orthorhombic Hf0.5Zr0.5O2 between W(001) electrodes with 6.0 more O per nm², O atom (bonded to 1 W at 2.00 Å and 2 Zr at 2.09 to 2.12 Å; 3.4 Å from the defect's centre; 2.1 Å into the orthorhombic Hf0.5Zr0.5O2 from the electrode's outer plane that the polarization points towards) at C on O's site (in the electrode's outer plane that the polarization points towards) in a stack / r2SCAN ΔSCF (remark: atoms' shifts narrowly missed their lab check; one small model of the interface; the stack has a lower, rebuilt form; atoms move off their sites; the shift's zero is unsure by a few tenths of an eV) / O 1s core-level shift vs. the average line 3–5.5 Å from the metal in pristine orthorhombic Hf0.5Zr0.5O2 0.04 eV
adsorbate-free Ge(100) with buckled Ge-Ge dimers in a p(2×2) arrangement, O atom (bonded to H and C) of intact adsorbed CF3COOH, 0.78 nm⁻² coverage / PBEsol ΔSCF on r2SCAN+rVV10 geometries (remark: not checked against measurements) / O 1s CLS vs. gaseous CF3COOH (O site bonded to H and C) -3.90 eV
all-amorphous Al2O3-on-In3GaZn2O8 stack, O atom (bonded to 1 Zn at 1.98 Å and 3 In at 2.14 to 2.36 Å; 4.6 Å from the defect's centre; 2.5 Å into the amorphous In3GaZn2O8 from the interface) at an O vacancy (charge +2; 5.2 Å into the amorphous In3GaZn2O8 from the interface) in a stack / HSE06 ΔSCF (remark: atoms' shifts narrowly missed their lab check; one small model of the interface; includes a wider rearrangement of the stack) / XPS binding-energy shift of O 1s from the same atom's defect-free value 0.65 eV
zircon-type HfSiO4, H interstitial defect adjacent to an Al-on-Si substitution, charge 0, atom: O with 1 Al at 1.71 Å and 2 Hf at 2.03 to 2.19 Å, 1.7 Å from the defect / HSE06 ΔSCF on r2SCAN geometries (remark: such values missed their lab check) / change in oxygen 1s binding energy from its perfect-crystal value -0.86 eV
Ga-Zn-O in the amorphous phase (Ga:Zn at. ratio 2:1), O atom (neighbours Ga at 1.83 Å (which has 4 O), Ga at 1.85 Å (4 O), Zn at 1.97 Å (4 O); 3.06 Å from the defect) at an O vacancy (charge +2; the missing O was bonded to 3 Ga; nearest metals Ga at 2.7 Å, Ga at 2.7 Å, Ga at 3.3 Å, Zn at 3.3 Å and Ga at 3.3 Å) / r2SCAN ΔSCF (remark: not checked against measurements; a learned potential made the glass; without the cell's charged background, about 0.2 eV higher per unit of positive charge) / O 1s core-level binding energy shift relative to the O average in the defect-free film 0.45 eV
all-amorphous ZrO2-on-SiO2 stack, O atom (bonded to 2 Si at 1.70 to 1.73 Å and 1 Zr at 2.31 Å; 3.8 Å from the defect's centre; 0.2 Å into the amorphous ZrO2 from the interface) at an O vacancy (charge +2; 3.1 Å into the amorphous SiO2 from the interface) in a stack / r2SCAN ΔSCF on HSE06 geometries (remark: atoms' shifts narrowly missed their lab check; one small model of the interface) / XPS binding-energy shift of O 1s from the same atom's defect-free value 1.81 eV
hydroxylated (-111) face of monoclinic-phase HfO2 bearing 2.3 terminal and 2.3 bridging OH groups per square nanometer, O atom (bonded to H and C, and to Hf of the surface; donating an H bond to O) of intact adsorbed tBuOH, 0.76 nm⁻² coverage / PBEsol ΔSCF on r2SCAN+rVV10 geometries (remark: not checked against measurements) / core-level O 1s binding-energy shift (relative to O bonded to H and C in gaseous tBuOH) -0.86 eV
Ga-Zn-O in the amorphous phase (Ga:Zn at. ratio 1:2), O atom (neighbours Zn at 1.89 Å (which has 4 O), Zn at 1.92 Å (4 O), Zn at 1.94 Å (3 O), Zn at 2.14 Å (4 O); 3.03 Å from the defect) at interstitial H (charge -1; as H on metal; nearest metals Zn at 1.6 Å, Zn at 2.0 Å, Zn at 2.7 Å, Zn at 2.9 Å and Zn at 3.0 Å) / LAK ΔSCF on r2SCAN geometries (remark: not checked against measurements; a learned potential made the glass; usually not the lowest form at this charge; includes a lasting rearrangement of the glass; without the cell's charged background, about 0.2 eV higher per unit of positive charge) / O 1s core-level binding energy shift relative to the O average in the defect-free film -0.13 eV
amorphous In-Ga-Zn oxide (In:Ga:Zn = 2:3:1), O atom (neighbours Ga at 1.83 Å (which has 4 O), Zn at 1.95 Å (4 O), Zn at 1.98 Å (4 O); 2.85 Å from the defect) at an O vacancy with one H 3.9 Å away (charge -1; as H on metal; the missing O was bonded to 1 In, 2 Ga and 1 Zn; the metals nearest to the vacant site are Zn at 1.5 Å, Ga at 1.8 Å, Ga at 2.1 Å, Zn at 2.6 Å and In at 3.6 Å) / LAK ΔSCF on r2SCAN geometries (remark: not checked against measurements; a learned potential made the glass; metals trap two of the electrons, and in HSE06 such forms are almost never as stable as charge +1; without the cell's charged background, about 0.2 eV higher per unit of positive charge) / O 1s core-level binding energy shift relative to the O average in the defect-free film -0.42 eV
a-Al2O3/β-Ga2O3(-201), O atom (bonded to 1 H at 0.97 Å and 3 Ga at 2.04 to 2.17 Å; bonded to the added H; 0.7 Å into the β-Ga2O3 from the interface) at interstitial H (charge +1; 0.1 Å into the amorphous Al2O3 from the interface) in a stack / r2SCAN ΔSCF on HSE06 geometries (remark: atoms' shifts narrowly missed their lab check; one small model of the interface; the glass has partly ordered) / O 1s CLS vs. the mean O 1s line in pristine β-Ga2O3 2.37 eV
amorphous In-Ga-Zn oxide (In:Ga:Zn = 10:1:1), O atom (neighbours In at 2.11 Å (which has 5 O), In at 2.15 Å (6 O), In at 2.23 Å (4 O), In at 2.38 Å (6 O); 1.89 Å from the defect) at an O vacancy (charge 0; the missing O was bonded to 3 In; nearest metals In at 2.1 Å, In at 2.2 Å, In at 2.8 Å, In at 3.6 Å and In at 3.6 Å) / HSE06 ΔSCF on r2SCAN geometries (remark: not checked against measurements; a learned potential made the glass; it may ionize in a larger cell; includes a lasting rearrangement of the glass) / O 1s core-level binding energy shift relative to the O average in the defect-free film 0.03 eV
hydroxylated α-cristobalite SiO2(101) (single silanols, 4.9 OH/nm²), O atom (in H3O2Si; bonded to O and Si) of the adsorbed product of the step O-SiH3* + H2O2 → O-SiH2(OOH)* + H2 (earlier: SiH3(NiPr2) binds at O-H and loses NiPr2 as HNiPr2), 0.61 nm⁻² coverage / PBEsol ΔSCF on r2SCAN+rVV10 geometries (remark: not checked against measurements; the product may have lower forms; less sure, as electrons probably drifted into a level that the hole pulls down) / O 1s XPS chemical shift vs. O bonded to both H and O in the free H2O2 molecule -1.76 eV
Al2O3 on cation-terminated In0.5Ga0.5As(001), O atom (bonded to 1 Ga at 1.83 Å, 1 Al at 1.86 Å and 1 In at 2.24 Å; 1.8 Å from the defect's centre; 0.4 Å into the amorphous Al2O3 from the interface) at a Ga dangling bond (backed by two As and one O) (charge +1; 0.8 Å into the In0.5Ga0.5As from the interface) in a stack / HSE06 ΔSCF (remark: atoms' shifts narrowly missed their lab check; one small model of the interface; the alloy is an ordered stand-in) / XPS binding-energy shift of O 1s from the same atom's defect-free value 0.61 eV
Ga-Zn-O in the amorphous phase (Ga:Zn at. ratio 1:5), O atom (neighbours Zn at 1.90 Å (which has 4 O), Zn at 1.92 Å (5 O), Zn at 1.96 Å (4 O); 2.74 Å from the defect) at an O vacancy holding two H (charge 0; as two H on metals; the missing O was bonded to 1 Ga and 3 Zn; nearest metals Ga at 1.6 Å, Zn at 2.1 Å, Zn at 2.2 Å, Zn at 3.0 Å and Zn at 3.5 Å) / HSE06 ΔSCF on r2SCAN geometries (remark: not checked against measurements; a learned potential made the glass; includes a lasting rearrangement of the glass) / O 1s core-level binding energy shift relative to the O average in the defect-free film -0.99 eV
a-In–Ga–Zn–O with cation ratio In:Ga:Zn = 1:2:1, O atom (of a hydroxyl; neighbours Zn at 2.06 Å (which has 4 O), In at 2.20 Å (6 O), In at 2.32 Å (6 O); H at 0.983 Å; 0.98 Å from the defect) at interstitial H (charge +1; as a hydroxyl; nearest metals Zn at 2.4 Å, Ga at 2.4 Å, In at 2.6 Å, In at 2.6 Å and In at 2.7 Å) / HSE06 ΔSCF on r2SCAN geometries (remark: a learned potential made the glass; without the cell's charged background, about 0.2 eV higher per unit of positive charge) / O 1s core-level binding energy shift relative to the O average in the defect-free film 1.46 eV
a-In–Ga–Zn–O with cation ratio In:Ga:Zn = 5:1:6, O atom (of a hydroxyl; neighbours Zn at 2.01 Å (which has 4 O), In at 2.21 Å (6 O), In at 2.22 Å (6 O); H at 0.984 Å; 0.98 Å from the defect) at interstitial H (charge +1; as a hydroxyl; nearest metals Zn at 2.4 Å, Ga at 2.5 Å, In at 2.7 Å, In at 2.7 Å and In at 3.0 Å) / r2SCAN ΔSCF (remark: a learned potential made the glass; includes a lasting rearrangement of the glass; without the cell's charged background, about 0.2 eV higher per unit of positive charge) / O 1s core-level binding energy shift relative to the O average in the defect-free film 1.84 eV
amorphous In2O3, O atom (neighbours In at 2.09 Å (which has 6 O), In at 2.09 Å (6 O), In at 2.11 Å (5 O); 3.87 Å from the defect) at an O vacancy holding one H (charge -1; as H on metal; the missing O was bonded to 3 In; nearest metals In at 1.7 Å, In at 1.9 Å, In at 2.2 Å, In at 3.3 Å and In at 3.7 Å) / HSE06 ΔSCF on r2SCAN geometries (remark: not checked against measurements; a learned potential made the glass; the structure isn't a minimum in HSE06; it may ionize in a larger cell; metals trap two of the electrons, and in HSE06 such forms are almost never as stable as charge +1; without the cell's charged background, about 0.2 eV higher per unit of positive charge) / O 1s core-level binding energy shift relative to the O average in the defect-free film -0.54 eV
antiferrodistortive SrTiO3, H interstitial defect adjacent to a Na-on-Sr substitution, charge 0, atom: O with 1 H at 0.97 Å, 2 Ti at 2.11 Å and 3 Sr at 2.75 to 3.08 Å, 1.0 Å from the defect / r2SCAN ΔSCF (remark: such values missed their lab check) / O 1s binding energy shift with respect to the corresponding site in the pristine bulk 2.25 eV / O 1s BE shift referenced to the mean over O sites in the pristine host 2.24 eV / O 1s BE shift due to initial-state effects, relative to the same lattice site in the pristine bulk 1.22 eV / final-state contribution to the O 1s core-level shift relative to the same site in the perfect crystal 1.03 eV
amorphous In-Ga oxide (In:Ga = 2:1), O atom (of a hydroxyl; neighbours In at 2.23 Å (which has 6 O), In at 2.26 Å (5 O); H at 0.971 Å; 0.97 Å from the defect) at interstitial H (charge +1; as a hydroxyl; nearest metals In at 2.6 Å, In at 2.6 Å, In at 2.8 Å, Ga at 2.8 Å and Ga at 3.0 Å) / LAK ΔSCF on r2SCAN geometries (remark: a learned potential made the glass; without the cell's charged background, about 0.2 eV higher per unit of positive charge) / O 1s core-level binding energy shift relative to the O average in the defect-free film 1.41 eV
a-In–Ga–Zn–O with cation ratio In:Ga:Zn = 1:4:1, O atom (neighbours Ga at 1.91 Å (which has 5 O), Ga at 2.02 Å (4 O), In at 2.32 Å (6 O), In at 2.35 Å (6 O); 1.75 Å from the defect) at an O vacancy (charge +2; the missing O was bonded to 3 Ga; nearest metals Ga at 1.6 Å, Ga at 2.3 Å, Ga at 3.0 Å, Ga at 3.2 Å and Ga at 3.3 Å) / r2SCAN ΔSCF (remark: not checked against measurements; a learned potential made the glass; includes a lasting rearrangement of the glass; without the cell's charged background, about 0.2 eV higher per unit of positive charge) / O 1s core-level binding energy shift relative to the O average in the defect-free film 0.04 eV
beta-Ga2O3 (space group C2/m), Pb on Ga's site, charge -1, on the Ga site with 6 O at 1.94 to 2.07 Å, atom: O with 2 Ga at 1.79 Å and 1 Pb at 2.28 Å, 2.3 Å from the defect / r2SCAN ΔSCF (remark: such values missed their lab check) / O 1s binding energy shift with respect to the corresponding site in the pristine bulk -1.28 eV / O 1s BE shift referenced to the mean over O sites in the pristine host -1.15 eV / O 1s BE shift due to initial-state effects, relative to the same lattice site in the pristine bulk -1.13 eV / final-state contribution to the O 1s core-level shift relative to the same site in the perfect crystal -0.15 eV
HfO2/SiO2 on Si(110), O atom (bonded to 1 Si at 1.63 Å and 2 Hf at 2.10 to 2.40 Å; 2.3 Å from the defect's centre; 0.3 Å into the amorphous HfO2 from the SiO2/HfO2 interface nearest the channel's upper face) at an O vacancy (charge 0; 0.9 Å into the amorphous HfO2 from the SiO2/HfO2 interface nearest the channel's upper face) in a stack / HSE06 ΔSCF (remark: atoms' shifts narrowly missed their lab check; one small model of the interface; includes this model's interface dipole) / O 1s core-electron binding energy (CEBE) minus its mean inside the amorphous SiO2 on the channel's top face without the defect -0.48 eV
all-amorphous Al2O3-on-InGaZn4O7 stack, O atom (bonded to 1 H at 0.97 Å and 2 Al at 1.83 to 1.91 Å; bonded to the added H; 2.6 Å into the amorphous Al2O3 from the interface) at an O vacancy with added 2 H (charge +2; 1.2 Å into the amorphous Al2O3 from the interface) in a stack / r2SCAN ΔSCF on HSE06 geometries (remark: atoms' shifts narrowly missed their lab check; one small model of the interface; includes a wider rearrangement of the stack) / O 1s BE shift (reference: mean peak position inside the amorphous Al2O3, defect absent) 2.00 eV
In-Ga-O in the amorphous phase (In:Ga at. ratio 3:1), hydroxyl's O at interstitial H (charge -1; with two electrons trapped on metals) / LAK ΔSCF on r2SCAN geometries (remark: a learned potential made the glass; without the cell's charged background, about 0.2 eV higher per unit of positive charge; most sites may ionize in a larger cell; some sites aren't minima in HSE06; some sites include a lasting rearrangement of the glass; most sites are probably less stable than at charge +1) / O 1s XPS binding-energy shift from the element's mean in the defect-free film (32-site average) 1.10 eV / O 1s binding energy minus its mean over O atoms in the defect-free film, lowest of 32 sites 0.40 eV / O 1s chemical shift with respect to the average O 1s binding energy in the defect-free film, highest of 32 sites 2.09 eV / mean O 1s binding energy of the 13 sites bound to 2 In minus that of all O atoms in the defect-free film 1.03 eV / site-averaged oxygen 1s core-electron binding energy shift (ΔCEBE) for the 5 sites bonded to 2 indium and 1 gallium atoms, relative to the oxygen mean in the defect-free film 1.39 eV / mean O 1s binding energy of the 9 sites bound to 3 In minus that of all O atoms in the defect-free film 1.07 eV